Relaxed structures from a DFT study of these cases:
- a bilayer of BiTeBr (Br-Bi-Te from the bottom) on BiTeBr (Te-Bi-Br from the bottom) in AbC AcB stacking; sites lettered from the bottom, anions in capitals
- a bilayer of BiTeBr (Br-Bi-Te from the bottom) on BiTeBr (Te-Bi-Br from the bottom) midway between AbC AcB and AbC BaC stacking; sites lettered from the bottom, anions in capitals
- a bilayer of BiTeBr (Br-Bi-Te from the bottom) on BiTeBr (Te-Bi-Br from the bottom) in AbC CbA stacking; sites lettered from the bottom, anions in capitals
- a bilayer of BiTeBr (Br-Bi-Te from the bottom) on BiTeBr (Te-Bi-Br from the bottom) sliding from AbC AcB to AbC BaC stacking; sites lettered from the bottom, anions in capitals
- a bilayer of BiTeBr (Br-Bi-Te from the bottom) on BiTeBr (Te-Bi-Br from the bottom) with its upper layer shifted 1/6 of the cell's long diagonal from AbC CbA stacking; sites lettered from the bottom, anions in capitals
- a bilayer of BiTeBr (Br-Bi-Te from the bottom) on BiTeBr (Te-Bi-Br from the bottom) with its upper layer shifted 5/12 of the cell's long diagonal from AbC CbA stacking; sites lettered from the bottom, anions in capitals

They can include metastable forms, forms that only their symmetry keeps from distorting, and reference structures, such as a clean host or a free molecule. Many lattices were held, and may come from another functional.

A free-standing sheet (2 Bi, 2 Br and 2 Te atoms), relaxed in r2SCAN+rVV10:
6
Lattice="3.7034 -2.1382 0 3.7034 2.1382 0 0 0 25" pbc="T T F"
Te 0 0 7.031
Bi 2.469 0 8.787
Br 4.938 0 10.613
Br 4.938 0 14.387
Bi 2.469 0 16.213
Te 0 0 17.969

A free-standing sheet (2 Bi, 2 Br and 2 Te atoms), relaxed in r2SCAN+rVV10 with the layers' lateral shift held:
6
Lattice="3.7034 -2.1382 0 3.7034 2.1382 0 0 0 25" pbc="T T F"
Te 0.004 0 7.185
Bi 2.48 0 8.94
Br 4.923 0 10.766
Br 6.186 0 14.234
Bi 3.694 0 16.06
Te 1.23 0 17.815

A free-standing sheet (2 Bi, 2 Br and 2 Te atoms), relaxed in r2SCAN+rVV10:
6
Lattice="3.7034 -2.1382 0 3.7034 2.1382 0 0 0 25" pbc="T T F"
Te 0 0 7.428
Bi 2.469 0 9.184
Br 4.938 0 11.008
Br 0 0 13.992
Bi 4.938 0 15.816
Te 2.469 0 17.571

A free-standing sheet (2 Bi, 2 Br and 2 Te atoms), relaxed in r2SCAN+rVV10 with the layers' lateral shift held:
6
Lattice="3.7034 -2.1382 0 3.7034 2.1382 0 0 0 25" pbc="T T F"
Te 7.405 0 7.384
Bi 2.462 0 9.14
Br 4.947 0 10.964
Br 0.612 0 14.036
Bi 5.558 0 15.86
Te 3.088 0 17.615

A free-standing sheet (2 Bi, 2 Br and 2 Te atoms), relaxed in r2SCAN+rVV10 with the layers' lateral shift held:
6
Lattice="3.7034 -2.1382 0 3.7034 2.1382 0 0 0 25" pbc="T T F"
Te 0 0 7.348
Bi 2.467 0 9.104
Br 4.94 0 10.928
Br 1.236 0 14.072
Bi 6.17 0 15.896
Te 3.703 0 17.652

A free-standing sheet (2 Bi, 2 Br and 2 Te atoms), relaxed in rev-vdW-DF2:
6
Lattice="3.7058 -2.1395 0 3.7058 2.1395 0 0 0 25" pbc="T T F"
Te 0 0 7.022
Bi 2.471 0 8.798
Br 4.941 0 10.639
Br 4.941 0 14.361
Bi 2.471 0 16.202
Te 0 0 17.978

A free-standing sheet (2 Bi, 2 Br and 2 Te atoms), relaxed in rev-vdW-DF2 with the layers' lateral shift held:
6
Lattice="3.7058 -2.1395 0 3.7058 2.1395 0 0 0 25" pbc="T T F"
Te 0.004 0 7.168
Bi 2.481 0 8.945
Br 4.926 0 10.786
Br 6.19 0 14.215
Bi 3.696 0 16.055
Te 1.231 0 17.831

A free-standing sheet (2 Bi, 2 Br and 2 Te atoms), relaxed in rev-vdW-DF2:
6
Lattice="3.7058 -2.1395 0 3.7058 2.1395 0 0 0 25" pbc="T T F"
Te 0 0 7.415
Bi 2.471 0 9.191
Br 4.941 0 11.029
Br 0 0 13.971
Bi 4.941 0 15.809
Te 2.471 0 17.585

A free-standing sheet (2 Bi, 2 Br and 2 Te atoms), relaxed in rev-vdW-DF2 with the layers' lateral shift held:
6
Lattice="3.7058 -2.1395 0 3.7058 2.1395 0 0 0 25" pbc="T T F"
Te 7.409 0 7.367
Bi 2.463 0 9.144
Br 4.951 0 10.983
Br 0.612 0 14.018
Bi 5.562 0 15.856
Te 3.091 0 17.633

A free-standing sheet (2 Bi, 2 Br and 2 Te atoms), relaxed in rev-vdW-DF2 with the layers' lateral shift held:
6
Lattice="3.7058 -2.1395 0 3.7058 2.1395 0 0 0 25" pbc="T T F"
Te 0 0 7.333
Bi 2.469 0 9.109
Br 4.943 0 10.948
Br 1.237 0 14.052
Bi 6.174 0 15.891
Te 3.706 0 17.667

A free-standing sheet (2 Bi, 2 Br and 2 Te atoms), relaxed in optB86b-vdW:
6
Lattice="3.6939 -2.1327 0 3.6939 2.1327 0 0 0 25" pbc="T T F"
Te 0 0 7.021
Bi 2.463 0 8.8
Br 4.925 0 10.645
Br 4.925 0 14.355
Bi 2.463 0 16.2
Te 0 0 17.979

A free-standing sheet (2 Bi, 2 Br and 2 Te atoms), relaxed in optB86b-vdW with the layers' lateral shift held:
6
Lattice="3.6939 -2.1327 0 3.6939 2.1327 0 0 0 25" pbc="T T F"
Te 0.005 0 7.168
Bi 2.474 0 8.948
Br 4.909 0 10.792
Br 6.172 0 14.208
Bi 3.684 0 16.052
Te 1.226 0 17.832

A free-standing sheet (2 Bi, 2 Br and 2 Te atoms), relaxed in optB86b-vdW:
6
Lattice="3.6939 -2.1327 0 3.6939 2.1327 0 0 0 25" pbc="T T F"
Te 0 0 7.403
Bi 2.463 0 9.183
Br 4.925 0 11.025
Br 0 0 13.975
Bi 4.925 0 15.817
Te 2.463 0 17.596

A free-standing sheet (2 Bi, 2 Br and 2 Te atoms), relaxed in optB86b-vdW with the layers' lateral shift held:
6
Lattice="3.6939 -2.1327 0 3.6939 2.1327 0 0 0 25" pbc="T T F"
Te 7.385 0 7.359
Bi 2.456 0 9.139
Br 4.934 0 10.981
Br 0.611 0 14.019
Bi 5.543 0 15.861
Te 3.081 0 17.641

A free-standing sheet (2 Bi, 2 Br and 2 Te atoms), relaxed in optB86b-vdW with the layers' lateral shift held:
6
Lattice="3.6939 -2.1327 0 3.6939 2.1327 0 0 0 25" pbc="T T F"
Te 0 0 7.325
Bi 2.461 0 9.105
Br 4.927 0 10.947
Br 1.233 0 14.053
Bi 6.155 0 15.895
Te 3.694 0 17.675

A free-standing sheet (2 Bi, 2 Br and 2 Te atoms), relaxed in LDA:
6
Lattice="3.6467 -2.1054 0 3.6467 2.1054 0 0 0 25" pbc="T T F"
Te 0 0 7.154
Bi 2.431 0 8.91
Br 4.862 0 10.707
Br 4.862 0 14.293
Bi 2.431 0 16.09
Te 0 0 17.846

A free-standing sheet (2 Bi, 2 Br and 2 Te atoms), relaxed in LDA with the layers' lateral shift held:
6
Lattice="3.6467 -2.1054 0 3.6467 2.1054 0 0 0 25" pbc="T T F"
Te 0.002 0 7.29
Bi 2.439 0 9.046
Br 4.852 0 10.844
Br 6.086 0 14.156
Bi 3.641 0 15.954
Te 1.213 0 17.71

A free-standing sheet (2 Bi, 2 Br and 2 Te atoms), relaxed in LDA:
6
Lattice="3.6467 -2.1054 0 3.6467 2.1054 0 0 0 25" pbc="T T F"
Te 0 0 7.563
Bi 2.431 0 9.319
Br 4.862 0 11.117
Br 0 0 13.884
Bi 4.862 0 15.681
Te 2.431 0 17.436

A free-standing sheet (2 Bi, 2 Br and 2 Te atoms), relaxed in LDA with the layers' lateral shift held:
6
Lattice="3.6467 -2.1054 0 3.6467 2.1054 0 0 0 25" pbc="T T F"
Te 7.292 0 7.508
Bi 2.425 0 9.264
Br 4.871 0 11.062
Br 0.604 0 13.939
Bi 5.472 0 15.736
Te 3.041 0 17.492

A free-standing sheet (2 Bi, 2 Br and 2 Te atoms), relaxed in LDA with the layers' lateral shift held:
6
Lattice="3.6467 -2.1054 0 3.6467 2.1054 0 0 0 25" pbc="T T F"
Te 0 0 7.476
Bi 2.429 0 9.232
Br 4.865 0 11.029
Br 1.218 0 13.971
Bi 6.075 0 15.768
Te 3.647 0 17.524

A free-standing sheet (2 Bi, 2 Br and 2 Te atoms), relaxed in r2SCAN+rVV10 with the layers' lateral shift held:
6
Lattice="3.7034 -2.1382 0 3.7034 2.1382 0 0 0 25" pbc="T T F"
Te 3.704 2.133 7.273
Bi 2.467 -0.01 9.028
Br 4.94 0.015 10.853
Br 1.236 0.519 14.147
Bi 6.17 0.545 15.972
Te 3.704 0.539 17.727
